{"compound": "In6GaP7", "space_group": "R3m, #160", "system": "v_In^0 defect (site 2 of 6), supercell size: 42 atoms", "method": "GGA-PBEsol", "remark": "doubtful", "net spin moment of the cell [μB]": 0.975, "largest spin moment on one atom [μB]": 0.132}
{"compound": "InS (indium monosulfide)", "system": "I_S defect in a sheet, 1/18 substitution", "method": "PBE+D3(BJ)", "remark": "doubtful", "net spin moment of the cell [μB]": 0.351, "largest spin moment on one atom [μB]": 0.012}
{"compound": "AlN (aluminum nitride)", "system": "C_N defect, 12.5% C-doped, under -0.5% (0001) epitaxial strain", "method": "vdW-DF-cx", "remark": "doubtful", "net spin moment of the cell [μB]": 1}
{"compound": "CaSeO4", "space_group": "I41/a", "system": "H substituting for O, 1 in 16", "method": "r²SCAN", "net spin moment of the cell [μB]": 1, "largest spin moment on one atom [μB]": 0.428}